First-principles data

crystal	space group	system	method	remark	result	expt.
A15 Fe	#223	-	rSCAN	-	electronic DOS in a window of about ±0.2 eV centered on the Fermi energy 0.761 states/eV per atom; spin polarization around the Fermi energy -69.71 %; largest local spin magnetic moment μ_spin 2.767 μ_B	Fe (γ (fcc)): ordered moment = 0.7 μB (for Fe, precipitates in fcc copper, 1.5-4.6 K, neutron diffraction)
RuMnNb₄	#59	-	PET-OMat-S (machine-learned potential)	without LO-TO splitting	ω_max(Γ) 273 cm⁻¹	-
AlCuMg₂	#194	-	SevenNet-l3i5 (machine-learned potential)	-	bulk modulus K 66 GPa	-
Au₂Sr₂PAs	#187	+2.4% uniaxial strain along [11-20]	PBEsol+D3	-	volume 23.1 Å³ per atom	-
PbGeP₂	#122	-	DFT-LDA	-	volume 22.4 Å³ per atom	-
SrSbVO₅	#2	-2% biaxial strain in the (100) plane	HSE06 hybrid DFT	-	lattice parameter a 5.901 Å; length of lattice vector b 6.948 Å; unit-cell parameter c 7.170 Å; ρ 4.488 g/cm³; average distance from each atom to its closest neighbor 1.873 Å; min. V–1NN distance 1.655 Å	-
Ag₃Rb₂CsAs₂	#166	-	r2SCAN meta-GGA	-	theoretical energy gap 1.58 eV	-
MoCo₆Nb	#123	-	SevenNet-l3i5 (machine-learned potential)	-	second-order elastic constant C44 92.74 GPa; ν (Hill average) 0.371	-
Zn₂Rh₃Y₃Mg	#38	-	PET-MAD-S 1.6 (machine-learned potential)	-	bulk modulus K 92 GPa	-
Sn₄CuPd₅	#123	-	PET-OMat-S (machine-learned potential)	without LO-TO splitting	ω_max(Γ) 167 cm⁻¹	-
AlNa₂H₅	#123	-	optB88-vdW	doubtful: it includes the strain energy of another functional's geometry	formation energy -0.23 eV per atom	-
Cr2CoGe	P4/mmm	-	optPBE-vdW	-	formation energy 0.05 eV per atom	-